Simulation summary

rhombohedral TiMg<sub>2</sub>GeO<sub>6</sub> (R3) was studied in DFT-PBEsol, where its effective mass of electrons equals 1.36 m₀.

defect chalcopyrite Ga<sub>2</sub>ZnSe<sub>4</sub> (+1% biaxial strain parallel to (001)) was studied in DFT-r2SCAN, where its effective mass of electrons equals 0.17 m₀.

orthorhombic Hf<sub>2</sub>PbBaO<sub>6</sub> (Amm2) was studied in DFT-PBEsol, where its effective mass of electrons equals 0.95 m₀.

Within DFT-PBE, GeSi2N4 (Cc) (-3% biaxial strain in the (001) plane, other dimensions held) is found to have an effective mass of electrons of 0.74 m₀.

Within DFT-PBEsol, rhombohedral Zn<sub>2</sub>Cd<sub>5</sub>SSe<sub>6</sub> (R3m) ((10-10)-plane biaxial strain: +4.5%, cell clamped out of plane) (remark: doubtful: the gap is so narrow that the bands may be inverted) is found to have an effective mass of electrons of 0.05 m₀.

Within rVV10, galena (PbS) is found to have an effective mass of electrons of 0.15 m₀. In experiments on it, the electron mass is 0.1 m_e.

rhombohedral ordered In<sub>0.2</sub>Ga<sub>0.8</sub>N (R3m) ((0001)-plane biaxial strain: +3%, cell clamped out of plane) was studied in DFT (LDA), where its effective mass of electrons equals 0.10 m₀.

rhombohedral MnS (R-3m) was studied in MS2, where its effective mass of electrons equals 0.76 m₀.

A 2D sheet of HgI<sub>2</sub> was studied in DFT-r2SCAN, where its effective mass of electrons equals 0.46 m₀.

Within DFT-PBE, GeO2 (C2221) (+1% biaxial strain in the (001) plane) is found to have an effective mass of electrons of 0.69 m₀.

HfZr2TiO8 (I-42m) (+1% uniaxial strain along [110]) was studied in DFT-PBEsol (remark: doubtful), where its effective mass of electrons equals 2.89 m₀.

Within DFT (LDA), orthorhombic SbSBr (Pnma) (same cell size and shape as SbSI) is found to have an effective mass of electrons of 0.44 m₀.